Calculated properties

Within PBEsol, Na4BaSb2 (R-3m) is found to have an elastic-constant Debye temperature T_D of 217.6 K.
In2SnS5 (P1) was studied in v2-sregTM, where its conduction-band effective mass equals 0.31 mₑ.
Within GFN1-xTB (tight binding), boron nitride (F-43m) (sheared by +0.75% between the [110] and [001] axes) is found to have an E(ε) − E(0) of 0.443 meV/atom and a shear stress of 3.249 GPa.
Ti2Au3 (C2/m) was studied in r2SCAN, where its minimum optical phonon frequency ω_min at the Γ point (imaginary modes negative) equals 84.18 1/cm.
Within SG4, Ca2AuGa3 (Cm) is found to have an average DOS within approximately ±0.2 eV of the Fermi level of 0.424 states/eV per atom.
CdHgSeTe (R3m) was studied in LDA, where its minimum optical phonon frequency ω_min at the Γ point (imaginary modes negative) equals 20.50 1/cm.
RhNi2Zn3 (P4/mmm) was studied in PBEsol, where its ρλ figure of merit for basal-plane transport equals 10.66 10⁻¹⁶ Ω m², its ρλ product along [001] equals 20.56 10⁻¹⁶ Ω m² and its Poisson's ratio (Hill) equals 0.339.
La5LiS8 (I-4) was studied in r2SCAN, where its V/N equals 23.7 Å^3/atom.
Within r2SCAN, BaRh2GaAs (I4mm) (biaxially strained by +1% in the (100) plane, cell otherwise fixed) is found to have an average DOS within approximately ±0.2 eV of the Fermi level of 0.269 states/eV per atom, an E(ε) − E(0) of 2.064 meV/atom and an average in-plane stress (σ_xx + σ_yy)/2 (tensile > 0) of 1.503 GPa.
Within PET-MAD-S 1.6 (machine-learned potential), CaAg4P2 (Cmmm) is found to have a heat of formation of -0.36 eV atom⁻¹.
Within PBEsol, germanium ditelluride (P-3m1) (in the unit cell of PtTe2) is found to have an average DOS within approximately ±0.2 eV of the Fermi level of 0.494 states/eV per atom and a Fermi-surface average of v_F of 11.62 10⁵ m/s.
ZrAu (P4/nmm) was studied in LAK, where its calculated energy band gap equals 0.00 eV.